crystal & space group & functional & EFG tensor eigenvalue Vzz for Nb [×10²¹ V/m²] & ηQ(Nb) & unsigned quadrupole coupling constant (QCC) of Nb [MHz] & max. NQR freq. (Nb) [MHz] \\
\hline
tetragonal YTi2Nb & P4/mmm & r2SCAN & 7.22 & 0.00 & 55.9 & 9.31 \\